{"formula": "AlN(0001), with three F for every four top Al atoms", "case": "etch step *AlF + HF(g) → *AlF-F + H (on 1 N) (HF splitting its H-F bond), starting coordination of one N at the site: 4 Al at 1.91, 1.91, 1.91, 1.91 Å, A_cell = 1.00 nm²", "xc": "r²SCAN+rVV10", "remark": "the polar slab has an unscreened field", "new Al-F bond length in the product [angstrom]": 1.67}
{"formula": "Ir", "sg": "Fm-3m", "case": "off-center B on Ir's site", "xc": "LAK + defect scattering theory", "specific residual resistivity (dilute limit) [μΩ cm per at.%]": 4.71}